PBEsol run on monoclinic CdZnW2O8 [#3], +3% [010] uniaxial strain finished: cell volume per atom = 11.9 A^3/atom